Calculated properties

## wurtzite OZn, erbium substitutional on zinc (Er_Zn), charge +1
r²SCAN results
on-site spring constant k_min of erbium in the most compliant direction: 16.9 eV/Å²
intermediate principal value of the onsite force-constant tensor Φii of the erbium atom: 21.9 eV/Å²
largest eigenvalue of the on-site force-constant matrix of Er: 21.9 eV/Å²

## cubic In$_{2}$O$_{3}$, erbium-on-indium substitution, C2 site of the In sublattice, no net charge
r²SCAN results
on-site spring constant k_min of erbium in the most compliant direction: 14.7 eV/Å²
intermediate principal value of the onsite force-constant tensor Φii of the erbium atom: 17.5 eV/Å²
largest eigenvalue of the on-site force-constant matrix of Er: 18.7 eV/Å²

## ZnInGaO4 (R3m), Er on Ga's site, ordered model, neutral
HSE results
on-site spring constant k_min of erbium in the most compliant direction: 19.5 eV/Å²
intermediate principal value of the onsite force-constant tensor Φii of the erbium atom: 24.0 eV/Å²
largest eigenvalue of the on-site force-constant matrix of Er: 24.0 eV/Å²

## β-N4Si3, erbium substitutional on silicon (Er_Si), charge -1
GGA-PBEsol results
remark: its small supercell probably lowers the symmetry
on-site spring constant k_min of erbium in the most compliant direction: 21.0 eV/Å²
intermediate principal value of the onsite force-constant tensor Φii of the erbium atom: 26.5 eV/Å²
largest eigenvalue of the on-site force-constant matrix of Er: 32.6 eV/Å²

## monoclinic Ga2O3, erbium substitutional on gallium (Er_Ga), octahedral Ga site, neutral
GGA-PBEsol results
on-site spring constant k_min of erbium in the most compliant direction: 14.1 eV/Å²
intermediate principal value of the onsite force-constant tensor Φii of the erbium atom: 19.8 eV/Å²
largest eigenvalue of the on-site force-constant matrix of Er: 22.8 eV/Å²